Simulation summary

We ran DD-RSH-CAM with spin-orbit coupling on BeGa2O4 (beryllium gallium oxide) [Fd-3m] and found that its calculated excess of the smallest direct bandgap over the fundamental bandgap at the DD-RSH-CAM level is 0.02 eV. When SrZnO2 (strontium zinc oxide) [Pnma] is calculated with DD-RSH-CAM with spin-orbit coupling, the calculated excess of the smallest direct bandgap over the fundamental bandgap at the DD-RSH-CAM level is 0.00 eV. When ZnInGaSnAs2P2 [P-421m] is calculated with DD-RSH-CAM with spin-orbit coupling, the calculated excess of the smallest direct bandgap over the fundamental bandgap at the DD-RSH-CAM level is 0.00 eV. We ran DD-RSH-CAM with spin-orbit coupling on Ca2 Li1 Mg2 S6 Y1 [C2/m] and found that its calculated excess of the smallest direct bandgap over the fundamental bandgap at the DD-RSH-CAM level is 0.62 eV.